With DFT (LDA), we obtain for a C-on-N substitution (C_N) in MoNa5NO4 (#63) (1 in 4) (remark: doubtful: it includes the strain energy of another functional's geometry) a substitution energy E_sub of 4.66 eV.
With DFT-PBEsol, we obtain for Fe6Ge2P (#189) a mean density of states in a window of roughly ±0.4 eV centred on E_F of 0.837 states/eV per atom, a spin polarisation in the vicinity of the Fermi level of -75.10 % and a highest spin magnetic moment among all atomic sites of 2.263 μ_B.
Calculations on a Zn4Au2Zr3(001) slab (#12) (21.0 Å film) with DFT-PBEsol yield a mean density of states in a window of roughly ±0.2 eV centred on E_F of 0.649 states/eV per atom.
Calculations on the (010) surface of SrAg2Te2 (C2/c) (8.8 Å film) with optPBE-vdW yield a computed lowest direct bandgap of 1.020 eV.
Calculations on CoAsTe (#198) with MACE-MPA-0 (machine-learned potential) yield an E_f of -0.19 eV/atom.
With DFT-r2SCAN, we obtain for a S-on-N substitution (S_N) in Ga4NP2As (#6) (1 in 4) a unit-cell parameter a of 6.154 angstrom, a length of lattice vector b of 3.801 angstrom, a c lattice constant of 6.507 angstrom, a mean dopant–neighbour distance over the 4 closest atoms of 2.462 angstrom and a ΔV_atom/V_atom of 4.038 %.
Calculations on AlGa2Zr (#119) with DFT-PBEsol yield a mean density of states in a window of roughly ±0.4 eV centred on E_F of 0.308 states/eV per atom.
With DFT-HSE06, we obtain for LaNa2SbTe4 (#10) a computed electronic band gap of 1.32 eV.
With mBEEF, we obtain for PtIrRaSe5O (#1) (remark: doubtful: it includes the strain energy of another functional's geometry) an E_f of -0.62 eV/atom.
With HSEsol, we obtain for an Au3O4(001) slab (#14) (8.1 Å film) (remark: doubtful: it includes the strain energy of another functional's geometry) a surface energy σ of 1.42 J/m².
Calculations on a CdCu2GeSSe3(010) slab (#8) (16.0 Å film) with r²SCAN+D3(BJ) yield a surface energy σ of 0.73 J/m².
Calculations on a Ga-on-Sn substitution (Ga_Sn) in Sn2Hf3S2Se8 (#164) (1 in 6) with rVV10 (remark: doubtful) yield a M_tot per cell of 0.164 μ_B and a highest spin magnetic moment among all atomic sites of 0.040 μ_B.
With PET-MAD-S 1.6+D3(BJ) (machine-learned potential), we obtain for RhSbSe4 (#12) a Voigt–Reuss–Hill shear modulus of 22.51 GPa, an E_Hill of 57.38 GPa and a ν_H of 0.275.
Calculations on a NiPt4Fe4(100) slab (#139) (16.1 Å film) with BEEF-vdW yield a mean density of states in a window of roughly ±0.2 eV centred on E_F of 1.014 states/eV per atom, a spin polarisation in the vicinity of the Fermi level of -60.43 % and a highest spin magnetic moment among all atomic sites of 2.923 μ_B.
Calculations on Co2Sc3Si4 (#12) with DFT-PBEsol yield a Debye temperature (elastic) of 574.3 K.
Calculations on LiPoSeS (#22) with DFT-PBEsol yield a V/N of 23.0 Å^3/atom.
With DFT-HSE06, we obtain for Ni2PtCo3Fe4 (#38) a net spin moment of 1.95 μ_B/atom.
Calculations on an In-on-Ag substitution (In_Ag) in Cu2Ag (#227) (1 in 8) with r²SCAN+SOC yield a mean density of states in a window of roughly ±0.4 eV centred on E_F of 0.314 states/eV per atom.
With DFT-r2SCAN, we obtain for Lu substituting for Ca in CaTiF6 (C2/m) (1 in 4) a computed widest DOS gap near the Fermi level E_F of 4.912 eV and a computed occupied-unoccupied gap of 0.000 eV.
With DFT-PBEsol, we obtain for AlZnTi3 (#63) an E_f of -0.26 eV/atom.
Calculations on cubic strontium titanium oxide (#221) with PBEsol+U yield a computed widest DOS gap near the Fermi level E_F of 2.354 eV and a computed occupied-unoccupied gap of 2.354 eV. In experiments on it, the band gap is 3.27 eV (perovskite).
Calculations on a Na-on-Rb substitution (Na_Rb) in PtKRbTe2 (#44) (1 in 8) with mBEEF yield a computed widest DOS gap near the Fermi level E_F of 1.063 eV and a computed occupied-unoccupied gap of 1.063 eV.
Calculations on a neutral Al antisite on the Sc site (Al_Sc) in Al6ZrSc2 (#191) (54-atom cell, from the pure elements) with DFT-r2SCAN yield a formation enthalpy of 1.99 eV.
Calculations on a neutral missing Mg atom (v_Mg) (next to 9 Mg and 3 Y) in YMg5 (#155) (24-atom cell) with DFT (LDA) yield a mean density of states in a window of roughly ±0.4 eV centred on E_F of 0.676 states/eV per atom.
Calculations on a neutral missing Ag atom (v_Ag) in Ga4Zn7Ag (#164) (48-atom cell) with r²SCAN+D3(BJ) yield a mean density of states in a window of roughly ±0.4 eV centred on E_F of 0.296 states/eV per atom.
With sX-LDA, we obtain for a Mn-on-Fe substitution (Mn_Fe) in ordered K1.5Na0.5FeO4 (#164) (1 in 4) a computed occupied-unoccupied gap of 1.445 eV, a M_tot per cell of 7 μ_B and a highest spin magnetic moment among all atomic sites of 3.337 μ_B.
Calculations on the (110) surface of TiPtAu (I4mm) (7.1 Å film) with r²SCAN+SOC yield a mean density of states in a window of roughly ±0.2 eV centred on E_F of 0.662 states/eV per atom.
With DFT-PBEsol, we obtain for an Al2InIr3(110) slab (#123) (8.4 Å film) a mean density of states in a window of roughly ±0.2 eV centred on E_F of 0.580 states/eV per atom.
Calculations on AgCuAl2Se4 (Amm2) with DFT-PBEsol yield a direction-averaged hole mass m_h (harmonic mean) of 0.275 m_0, a Voigt–Reuss–Hill shear modulus of 20.90 GPa, an E_Hill of 56.82 GPa, a ν_H of 0.359, a polycrystalline longitudinal elastic wave velocity v_l of 4.374 km s⁻¹ and a speed of sound (shear waves, polycrystal) of 2.052 km s⁻¹.
Calculations on V2Nb5CN6 (#156) with rSCAN yield a mean density of states in a window of roughly ±0.4 eV centred on E_F of 0.300 states/eV per atom.
Calculations on a Sn3Ru2Ti3(10-10) slab (#189) (18.8 Å film) with AM05 yield a mean density of states in a window of roughly ±0.2 eV centred on E_F of 0.620 states/eV per atom.
With DFT-PBEsol, we obtain for Zn7AlS5Te3 (#1) (far pair) (remark: doubtful: the reference from which the result counts may be unsound) an E_int of the pair (< 0 for attraction) of 0.031 eV.